Simulation summary

SnGe3 in No. 160, neutral Ge_{Sn} defect (site 1 of 2), 32-atom host supercell
functional: LDA
DOS within ~0.4 eV of E_F: 0.079 states/eV per atom

monoclinic Ba2CuSi2O7
functional: r²SCAN
maximum atom-resolved spin moment: 0.689 Bohr magnetons

HfMo2O8 in P-3m1
functional: r2SCAN+rVV10
ΔH_f: -2.62 eV/atom

TiWPt2Si4 in P4/mmm, neutral Ti-on-Pt antisite (next to 2 Pt, 8 Si and 4 W), 32-atom cell
functional: HSE12s
DOS within ~0.4 eV of E_F: 0.410 states/eV per atom